Computed values

Task: estimate the DFT-r2SCAN result for Cu2HgGeS2Te2 in C2.
Answer: ρ_calc 6.221 g/cm3, mean nearest-neighbor separation 2.407 Å, lattice parameter along the a axis 12.53 Å, b-axis length 5.841 Å, unit-cell edge length c 5.849 Å and conventional unit cell angle β 116.2 deg

Task: estimate the rVV10 result for C9H3Br2NO2S in C2/c.
Answer: Voigt–Reuss–Hill shear modulus 5.48 GPa, Young's modulus (Voigt–Reuss–Hill average) 14.51 GPa and isotropic Poisson ratio (VRH) 0.324